amorphous indium zinc oxide with an atomic In:Zn ratio of 1:2, In atom (neighbours O at 2.06, 2.08, 2.14, 2.19 and 2.20 Å; nearest metal In at 3.19 Å; 2.48 Å from the defect) at interstitial H (charge 0; as H on metal; nearest metals Zn at 1.7 Å, In at 2.1 Å, In at 2.5 Å, Zn at 2.9 Å and Zn at 3.0 Å) | HSE06 on r²SCAN geometries (remark: a learned potential made the glass; the structure isn't a minimum in HSE06; this form is never the stable one in HSE06) | s-orbital spin population in the atom's PAW sphere -0.003 electrons | p-projected spin density integrated over the atomic PAW sphere -0.003 electrons | net spin of d character in the atom's projector augmented-wave sphere 0.001 electrons
a-In–Ga–Zn–O with cation ratio In:Ga:Zn = 2:1:3, In atom (neighbours O at 2.03, 2.17, 2.20 and 2.27 Å; nearest metal Zn at 2.78 Å; 1.98 Å from the defect) with the most spin in its sphere at an O vacancy (charge +1; the missing O was bonded to 1 In and 2 Zn; nearest metals Zn at 1.6 Å, In at 2.0 Å, Zn at 2.5 Å, Zn at 3.3 Å and Zn at 3.4 Å) | HSE06 on r²SCAN geometries (remark: a learned potential made the glass; the structure isn't a minimum in HSE06; it may ionize in a larger cell; this form is never the stable one in HSE06) | s-orbital spin population in the atom's PAW sphere 0.089 electrons | p-projected spin density integrated over the atomic PAW sphere 0.054 electrons | net spin of d character in the atom's projector augmented-wave sphere 0.017 electrons